DFT results

Within HISS, In_i near the a-HfO2/a-In3GaZn2O8 interface (5.3 Å into the amorphous HfO2 from interface 1, bonded to 6 O at charge +3, bonded to 1 Hf + 4 O at charge +1) (remark: one site in one model; includes a wider rearrangement of the stack; the defect moves or rebonds away from this site; not converged with the cell's size; its depth differs with its charge; the same calculation in HSE06 missed its lab check) is found to have a Fermi level above the amorphous In3GaZn2O8 VBM at which charge states +3 and +1 have equal formation energy of 2.92 eV.

N on O's site with added H near the interface of amorphous Al2O3 on amorphous In3GaZn2O8 (2.4 Å into the amorphous In3GaZn2O8 from interface 1) was studied in HSE (remark: one site in one model; a metastable level; the glass itself may hold the carrier; the passivant doesn't stay bonded at the defect; this method missed its lab check), where its Fermi level above the amorphous In3GaZn2O8 VBM at which charge states +1 and 0 have equal formation energy equals 0.49 eV.